F diffusion along the coincidence interface of Ir(111) with O-terminated α-quartz SiO2(0001), 13:4 supercell match, relative rotation 13.9°, with the strain (-0.4% and -0.4%) applied to SiO2 by DFT-r2SCAN (remark: this method missed its lab check; an idealized interface) → E(substitutional F) − E(most stable F state there) 0.39 eV, energy of the F–vacancy pair on the Ir lattice sites above the F ground-state configuration there 0.17 eV
F diffusion along the Σ17 (530)[001] symmetric tilt grain boundary in bcc W by DFT-PBEsol (remark: the same calculation in r2SCAN missed its lab check) → E(substitutional F) − E(most stable F state there) 0.00 eV, ΔE(F_i) relative to the most stable F state there 0.01 eV
diffusion of F along the coincidence interface between Ir(111) and Ti-terminated TiN(111), 16:13 supercell match, relative rotation 13.9°, with the strain (0.8% and 0.8%) applied to TiN by RPBE (remark: the same calculation in r2SCAN missed its lab check; an idealized interface) → E(substitutional F) − E(most stable F state there) 0.00 eV, ΔE(F_i) relative to the most stable F state there 0.04 eV
diffusion of F in the plane of the coincidence interface of Cu(111) with Si-terminated 3C-SiC(111), 13:9 supercell match, relative rotation 13.9°, with the strain (-1.4% and -1.4%) applied to SiC by RPBE (remark: the same calculation in r2SCAN missed its lab check; an idealized interface) → E(substitutional F) − E(most stable F state there) 0.00 eV, energy of the F–vacancy pair on the Cu lattice sites above the F ground-state configuration there 0.33 eV, ΔE(F_i) relative to the most stable F state there 0.97 eV